When an O atom (bonded to 4 In; 2.81 Å from the defect) at interstitial H (charge -1; as H on metal; nearest metals In at 1.8 Å, In at 2.3 Å, In at 2.5 Å, In at 3.1 Å and In at 3.1 Å) in amorphous In-Zn oxide (In:Zn = 5:1) is calculated with r²SCAN (remark: not checked against measurements; a learned potential made the glass; usually not the lowest form at this charge; includes a lasting rearrangement of the glass; without the cell's charged background, about 0.2 eV higher per unit of positive charge; with the core hole its sign may differ), the initial-state oxygen 1s core-electron binding energy minus its mean value in the film without defects is 0.35 eV and the initial-state O 1s core-level binding energy shift relative to the same atom in the defect-free structure is -0.08 eV.
We ran r²SCAN on an O atom (bonded to 3 Ga; 2.83 Å from the defect) at an O vacancy holding two H (charge +2; as one H on metal and a hydroxyl; the missing O was bonded to 3 Ga; nearest metals Ga at 1.8 Å, Ga at 1.8 Å, Ga at 2.5 Å, Ga at 3.3 Å and Ga at 3.4 Å) in amorphous oxide of Ga and Zn in the atomic ratio 5:1 (remark: not checked against measurements; a learned potential made the glass; without the cell's charged background, about 0.2 eV higher per unit of positive charge; with the core hole its sign may differ) and found that its initial-state oxygen 1s core-electron binding energy minus its mean value in the film without defects is 1.06 eV and its initial-state O 1s core-level binding energy shift relative to the same atom in the defect-free structure is 0.22 eV.
When an O atom (bonded to 2 In and 1 Ga; 2.05 Å from the defect) at an O vacancy (charge +2; the missing O was bonded to 2 In and 2 Ga; nearest metals Ga at 2.0 Å, Ga at 2.1 Å, In at 2.4 Å, In at 2.5 Å and Ga at 3.2 Å) in amorphous oxide of In and Ga in the atomic ratio 1:1 is calculated with r²SCAN (remark: not checked against measurements; a learned potential made the glass; without the cell's charged background, about 0.2 eV higher per unit of positive charge; with the core hole its sign may differ), the initial-state oxygen 1s core-electron binding energy minus its mean value in the film without defects is 0.11 eV and the initial-state O 1s core-level binding energy shift relative to the same atom in the defect-free structure is 0.34 eV.
We ran r²SCAN on an O atom (bonded to 4 Zn; 3.36 Å from the defect) at interstitial H (charge -1; as a hydroxyl; nearest metals Zn at 2.2 Å, Zn at 2.4 Å, Zn at 2.4 Å, Zn at 2.4 Å and Zn at 2.7 Å) in amorphous oxide of Ga and Zn in the atomic ratio 1:2 (remark: not checked against measurements; a learned potential made the glass; metals trap two of the electrons, and in HSE06 such forms are almost never as stable as charge +1; includes a lasting rearrangement of the glass; without the cell's charged background, about 0.2 eV higher per unit of positive charge; with the core hole its sign may differ) and found that its initial-state oxygen 1s core-electron binding energy minus its mean value in the film without defects is -0.04 eV and its initial-state O 1s core-level binding energy shift relative to the same atom in the defect-free structure is 0.07 eV.
When an O atom (bonded to 3 In and 1 Zn; 3.78 Å from the defect) at interstitial H (charge -1; as a hydroxyl; nearest metals Zn at 2.3 Å, Zn at 2.3 Å, Zn at 2.5 Å, Zn at 2.6 Å and Zn at 2.8 Å) in a-InGaZnO (In:Ga:Zn = 2:1:3) is calculated with r²SCAN (remark: not checked against measurements; a learned potential made the glass; metals trap two of the electrons, and in HSE06 such forms are almost never as stable as charge +1; includes a lasting rearrangement of the glass; without the cell's charged background, about 0.2 eV higher per unit of positive charge; with the core hole its sign may differ), the initial-state oxygen 1s core-electron binding energy minus its mean value in the film without defects is -0.32 eV and the initial-state O 1s core-level binding energy shift relative to the same atom in the defect-free structure is -0.16 eV.
When an O atom (bonded to 1 In and 2 Ga; 2.72 Å from the defect) at an O vacancy holding one H (charge -1; as H on metal; the missing O was bonded to 1 In, 1 Ga and 1 Zn; nearest metals Zn at 2.2 Å, Ga at 2.2 Å, In at 2.5 Å, Ga at 2.8 Å and Zn at 3.1 Å) in a-InGaZnO (In:Ga:Zn = 1:4:1) is calculated with r²SCAN (remark: not checked against measurements; a learned potential made the glass; it may ionize in a larger cell; metals trap two of the electrons, and in HSE06 such forms are almost never as stable as charge +1; without the cell's charged background, about 0.2 eV higher per unit of positive charge; with the core hole its sign may differ), the initial-state oxygen 1s core-electron binding energy minus its mean value in the film without defects is 0.03 eV and the initial-state O 1s core-level binding energy shift relative to the same atom in the defect-free structure is -0.11 eV.
We ran r²SCAN on an O atom (bonded to 2 Ga and 1 Zn; 3.65 Å from the defect) at interstitial H (charge -1; as H on metal; nearest metals Zn at 1.6 Å, Zn at 1.8 Å, Ga at 2.8 Å, Zn at 2.9 Å and Zn at 2.9 Å) in amorphous Ga-Zn oxide (Ga:Zn = 1:1) (remark: not checked against measurements; a learned potential made the glass; usually not the lowest form at this charge; without the cell's charged background, about 0.2 eV higher per unit of positive charge; with the core hole its sign may differ) and found that its initial-state oxygen 1s core-electron binding energy minus its mean value in the film without defects is 0.02 eV and its initial-state O 1s core-level binding energy shift relative to the same atom in the defect-free structure is -0.01 eV.
When an O atom (bonded to 3 Ga; 2.88 Å from the defect) at an O vacancy (charge 0; the missing O was bonded to 3 Ga; nearest metals Ga at 1.7 Å, Ga at 1.7 Å, Ga at 2.1 Å, Ga at 3.1 Å and Ga at 3.2 Å) in non-crystalline Ga<sub>2</sub>O<sub>3</sub> is calculated with r²SCAN (remark: not checked against measurements; a learned potential made the glass; with the core hole its sign may differ), the initial-state oxygen 1s core-electron binding energy minus its mean value in the film without defects is -0.06 eV and the initial-state O 1s core-level binding energy shift relative to the same atom in the defect-free structure is -0.09 eV.
We ran r²SCAN on an O atom (bonded to 4 In; 2.91 Å from the defect) at an O vacancy holding two H (charge 0; as two H on metals; the missing O was bonded to 4 In; nearest metals In at 1.7 Å, In at 2.4 Å, In at 2.4 Å, In at 2.8 Å and Zn at 3.7 Å) in amorphous oxide of In and Zn in the atomic ratio 2:1 (remark: not checked against measurements; a learned potential made the glass; includes a lasting rearrangement of the glass; with the core hole its sign may differ) and found that its initial-state oxygen 1s core-electron binding energy minus its mean value in the film without defects is 0.43 eV and its initial-state O 1s core-level binding energy shift relative to the same atom in the defect-free structure is 0.32 eV.